VScSb, slab model of the (001) surface, around 13 Å in thickness, indices relative to the ordered structure's axes, outermost Sc exchanged for Y / PBEsol / total magnetic moment per atom: 0.1 Bohr magnetons per atom
SnGa$_2$In (space group P4/nmm), (101)-oriented surface, d$_{slab}$ = 4.1 Å / HSE06 / calculated band gap: 0.0 eV